Simulation summary

PBEsol predicts that GaBP2O8 in P-4 (superlattice with a 1 + 1 repeat) has an electron effective mass of 0.64 m_e. PBEsol gives TaNbCS in Imm2 a formation energy of -0.75 eV/atom. PBE+D3(BJ) gives a 2D sheet of SnS2 (two stacked monolayers, same orientation, sulfur above deeper-lying sulfur) a lattice constant a of 3.666 Å, a mean distance to the nearest neighbour of 2.584 Å, a height between the outermost atoms of 8.793 Å and a spacing of the two layers' centres of 5.828 Å. PBEsol gives Pb2HfZrO6 in P4mm (1 + 1 superlattice) a mean electronic relative permittivity of 6.166, a long-wavelength refractive index (mean over directions) of 2.483 and a birefringence (extraordinary less ordinary index) of -0.076. PBE gives Y4SbBi3 in Pm-3m a density of 7.354 g/cm³, a mean distance to the nearest neighbour of 3.147 Å, a lattice constant a of 6.294 Å and a mean distance from Y to its 6 nearest neighbours of 3.147 Å. LDA predicts that a 2D sheet of Sb2Se2Te (double layer, interlayer rotation 180°, Se at the Te top site) has a binding energy of the two layers of 0.277 J/m². HSE06@PBE predicts that GaAs in R-3m has a calculated band gap of 0.74 eV. In the lab, GaAs (phase not stated) shows a band gap of 1.42 eV (298 K, direct, high purity). PET-OMat-S (machine-learned potential) predicts that Heusler Co2FeGe in Fm-3m has a volume of 11.8 Å³/atom. MACE-MPA-0 (machine-learned potential) gives Ti2PdZn in P4/mmm a volume of 15.7 Å³/atom. LDA gives CoNiB2 in Amm2 a density of states within about 0.4 eV of the Fermi level of 0.462 states/eV per atom. PET-OMAD-S (machine-learned potential) predicts that SnPbCSi in Pmm2 (1 + 1 superlattice) has an elastic Debye temperature of 245.7 K. revPBE predicts that Pb4TeSSe2 in P21/m (superlattice with a 2 + 2 repeat) (remark: doubtful) has an electron effective mass of 0.14 m_e. PBEsol gives In2IBr in C2/m (superlattice with a 2 + 2 repeat) a hole mass (harmonic mean over directions) of 0.234 m_e, a shear modulus (Hill average) of 9.89 GPa, a Young's modulus (Hill average) of 25.65 GPa, a Poisson's ratio (Hill average) of 0.298, a longitudinal speed of sound in a polycrystal of 2.482 km/s and a transverse speed of sound in a polycrystal of 1.332 km/s. HSE06 predicts that a 2D sheet of ZrS2 (double layer, interlayer rotation 180°, S at the Zr top site) has a calculated band gap of 1.82 eV. MACE-MPA-0 (machine-learned potential) predicts that PdRuNi2Ge2Si2 in Pm (superlattice with a 1 + 1 repeat) has a formation energy of -0.45 eV/atom. PET-OMAD-S (machine-learned potential) predicts that Hf5Nb in Cm has a shear modulus (Hill average) of 28.77 GPa, a Young's modulus (Hill average) of 79.00 GPa and a highest zone-centre vibration of the computed cell of 148.1 cm⁻¹. PBEsol predicts that PdPtSi2 in P21/m (superlattice with a 1 + 1 repeat) has a volume of 14.7 Å³/atom. LDA predicts that a 2D sheet of GeSe (parallel-stacked bilayer, Ge on top of Se) (remark: doubtful) has an ionization potential of 5.97 eV. MACE-MPA-0 (machine-learned potential) predicts that ZnCdC2O6 in R-3 (superlattice with a 1 + 1 repeat) has a formation energy of -1.55 eV/atom. r²SCAN+D3(BJ) gives a 2D sheet of InGaSSe (parallel-stacked bilayer, Se on top of In) (remark: doubtful) an electron affinity of 4.76 eV. optB86b-vdW gives a 2D sheet of InTe (parallel-stacked bilayer with Te in the hollow position) (remark: doubtful) an electron affinity of 4.18 eV. WC gives SnSiC2 in P-4m2 a volume of 12.9 Å³/atom. PBEsol predicts that L10 PdPt (superlattice with a 1 + 1 repeat) has a Drude plasma energy (mean over directions) of 7.789 eV, a Drude plasma energy (in the basal plane) of 7.927 eV, a Drude plasma energy (along c) of 7.505 eV, a resistivity times mean free path, ρλ (mean over directions) of 4.087 10⁻¹⁶ Ω m², a resistivity times mean free path, ρλ (in the basal plane) of 3.990 10⁻¹⁶ Ω m² and a resistivity times mean free path, ρλ (along c) of 4.294 10⁻¹⁶ Ω m². LDA gives KNaAu2 in P4/mmm a volume of 22.7 Å³/atom. SCAN predicts that MoWN2 in P-3m1 (superlattice with a 1 + 1 repeat) has a density of states within about 0.4 eV of the Fermi level of 0.439 states/eV per atom. PBE+D3(BJ) predicts that a 2D sheet of TaS2 (bilayer, parallel stacking, S over S) has a work function of 5.06 eV. PET-OMat-S (machine-learned potential) predicts that ZrNbN2 in P-6m2 has a formation energy of -1.41 eV/atom. PBE+D3(BJ) predicts that a 2D sheet of BiSbSe2Te (double layer, interlayer rotation 180°, Se at the Sb top site) has an electron affinity of 4.68 eV. r²SCAN predicts that Cd2Hg2S3Se in Amm2 (1 + 1 superlattice) has a hole mass (harmonic mean over directions) of 0.126 m_e. SevenNet-l3i5 (machine-learned potential) predicts that SrCaScReO6 in R-3m (superlattice with a 2 + 2 repeat) has a formation energy of -2.60 eV/atom. PBE gives PdAs2 in C2/c a hole mass (harmonic mean over directions) of 0.201 m_e, a shear modulus (Hill average) of 37.86 GPa, a Young's modulus (Hill average) of 97.01 GPa, a Poisson's ratio (Hill average) of 0.281, a longitudinal speed of sound in a polycrystal of 4.260 km/s and a transverse speed of sound in a polycrystal of 2.350 km/s. PBE+D3(BJ) gives a sheet of HfSe2 (two layers, parallel, Se over Se) a lattice constant a of 3.728 Å, a mean distance to the nearest neighbour of 2.673 Å, a height between the outermost atoms of 9.874 Å and a spacing of the two layers' centres of 6.701 Å.